First-principles data

According to PBE+D3(BJ), a free-standing 2D crystal of 1T-IrTe₂ (2 layers) has a mean distance to the closest neighbouring atom of 2.660 angstrom, a thickness excluding van der Waals radii of 8.172 angstrom and an average layer-to-layer distance of 5.346 angstrom.